Crystal  Case  Method  Remark  Quadrupole coupling C_Q of ¹⁷O [MHz]
low-density non-crystalline InGaZnO4 (mass density 5.24 g/cm³)  O atom (bonded to 1 Ga and 2 Zn; to 1 In, 1 Ga and 2 Zn without the defect; 2.41 Å from the defect) at interstitial H (charge -1; as a hydroxyl; nearest metals Ga at 2.4 Å, Zn at 2.5 Å, Ga at 3.1 Å, Ga at 3.6 Å and Zn at 3.6 Å)  LAK on r2SCAN geometries  such values missed their lab check; a learned potential made the glass; it may ionize in a larger cell; metals trap two of the electrons, and in HSE06 such forms are almost never as stable as charge +1; includes a lasting rearrangement of the glass; the sign means little, as η is near 1  -4.58